DFT results

Calculations on the (1 0 0) surface plane of V2O3 in C2/m (slab thickness = 5.0 Å) with DFT (PBEsol) yield a surface energy γ of 1.10 J/m2.

Calculations on the (101) surface of Ta4CoP in P4/mcc (7.7 Å film) with HSEsol (remark: doubtful: it includes the strain energy of another functional's geometry) yield a surface energy γ of 2.99 J/m2.

Calculations on the (0 1 0) surface plane of Li2NbO3 in C2/m (slab thickness = 8.8 Å) with r²SCAN+D3(BJ)-ATM yield a surface energy γ of 1.97 J/m2.

Calculations on the (010) surface of FeCo3Pt in P21/m (7.2 Å film) with r2SCAN meta-GGA yield a surface energy γ of 2.25 J/m2.

Calculations on the (0 0 1) surface plane of Cu2HfS2Se in C2/m (slab thickness = 13.3 Å) with HSE06 hybrid DFT yield a surface energy γ of 0.33 J/m2.

Calculations on the (1 1 0) surface plane of full-Heusler YPd2Sn (slab thickness = 9.5 Å) with mBEEF (remark: doubtful: it includes the strain energy of another functional's geometry) yield a surface energy γ of 0.95 J/m2.

With r2SCAN meta-GGA, we obtain for the (11-20) surface of Sc2In3N5 in R3m (7.0 Å film) a surface energy γ of 1.59 J/m2.

With SevenNet-l3i5 (machine-learned potential), we obtain for the (1 0 0) surface plane of NbPd8 in I4/mmm (slab thickness = 12.4 Å) a surface energy γ of 1.47 J/m2.

Calculations on the (100) surface of CeIrGe3 in I4mm (8.7 Å film) with DFT (PBEsol) yield a surface energy γ of 1.15 J/m2.

With r2SCAN meta-GGA, we obtain for the (10-10) surface plane of Y3Pt2AuZn3 in P-62m (slab thickness = 18.9 Å) a surface energy γ of 1.56 J/m2.

With PET-OMat-S (machine-learned potential), we obtain for the (1 1 0) surface plane of KNa2P in Fm-3m (slab thickness = 10.1 Å) a surface energy γ of 0.24 J/m2.

Calculations on the (1 0 0) surface plane of Bi2Se2Te in Immm (slab thickness = 8.5 Å) with DFT-LDA (remark: doubtful: it includes the strain energy of another functional's geometry) yield a surface energy γ of 0.34 J/m2.

Calculations on the (1 1 0) surface plane of Sc5CoAg4 in P4/mmm (slab thickness = 4.6 Å) with BEEF-vdW (remark: doubtful: it includes the strain energy of another functional's geometry) yield a surface energy γ of 1.14 J/m2.

With r2SCAN meta-GGA, we obtain for the (11-20) surface plane of V3PO7 in R3m (slab thickness = 8.0 Å) a surface energy γ of 1.55 J/m2.

With PET-OMat-S (machine-learned potential), we obtain for the (0 1 0) surface plane of CoNi3Si4 in Pmc2_1 (slab thickness = 11.3 Å) a surface energy γ of 2.55 J/m2.

Calculations on the (1 1 0) surface plane of Y5PdAl4 in P4/mmm (slab thickness = 10.0 Å) with HSE06 hybrid DFT (remark: doubtful: it includes the strain energy of another functional's geometry) yield a surface energy γ of 1.18 J/m2.

Calculations on the (1 0 0) surface plane of CrRh8 in I4/mmm (slab thickness = 8.0 Å) with rev-vdW-DF2 (remark: doubtful: it includes the strain energy of another functional's geometry) yield a surface energy γ of 2.86 J/m2.

With PET-OMat-S (machine-learned potential), we obtain for the (110) surface of WPt5Zn4 in P4/mmm (7.9 Å film) a surface energy γ of 1.70 J/m2.

With BEEF-vdW, we obtain for the (3 1 1) surface plane of L12 Ni3Ge (slab thickness = 4.3 Å) (remark: doubtful: it includes the strain energy of another functional's geometry) a surface energy γ of 1.81 J/m2.

Calculations on the (0 1 0) surface plane of Hf4TiC2N3 in Immm (slab thickness = 9.0 Å) with TM (remark: doubtful: it includes the strain energy of another functional's geometry) yield a surface energy γ of 1.83 J/m2.

With DFT-LDA, we obtain for the (1 1 0) surface plane of orthorhombic RuB2 (slab thickness = 7.3 Å) (remark: doubtful: it includes the strain energy of another functional's geometry) a surface energy γ of 2.51 J/m2.

With HSE06 hybrid DFT, we obtain for the (0 0 1) surface plane of CoNiInSb in P2_1 (slab thickness = 15.3 Å) (remark: doubtful: it includes the strain energy of another functional's geometry) a surface energy γ of 0.65 J/m2.

Calculations on the (100) surface of ZrTiSi2 in Pmn21 (3.7 Å film) with r2SCAN meta-GGA (remark: doubtful: it includes the strain energy of another functional's geometry) yield a surface energy γ of 1.96 J/m2.

With DFT (PBEsol), we obtain for the (1 0 0) surface plane of ScGa in Cmcm (slab thickness = 7.9 Å) a surface energy γ of 1.63 J/m2.

With r2SCAN meta-GGA, we obtain for the (1 1 0) surface plane of MgScZnIn in F-43m (slab thickness = 16.8 Å) a surface energy γ of 0.92 J/m2.

With DFT (PBEsol), we obtain for the (10-10) surface plane of YPt2Sn in P6_3/mmc (slab thickness = 11.7 Å) a surface energy γ of 1.78 J/m2.

Calculations on the (11-20) surface plane of InGa3N2As2 in P3m1 (slab thickness = 5.4 Å) with HSE03 (remark: doubtful: it includes the strain energy of another functional's geometry) yield a surface energy γ of 0.13 J/m2.

Calculations on the (1 0 0) surface plane of BeAs2 in P2_1/c (slab thickness = 8.4 Å) with DFT (PBEsol) yield a surface energy γ of 0.62 J/m2.

Calculations on the (1 0 0) surface plane of Sc5Bi in Cmmm (slab thickness = 6.7 Å) with r2SCAN meta-GGA yield a surface energy γ of 1.06 J/m2.

With DFT (PBEsol), we obtain for the (110) surface of Sc3Ni2Ga in P4/mmm (11.2 Å film) a surface energy γ of 1.44 J/m2.

Calculations on the (100) surface of ZrRuPdGa in I-4m2 (8.4 Å film) with PET-OMat-S (machine-learned potential) yield a surface energy γ of 1.64 J/m2.

With r2SCAN meta-GGA, we obtain for the (0 1 0) surface plane of Cd2SnO4 in C2/m (slab thickness = 8.2 Å) a surface energy γ of 1.10 J/m2.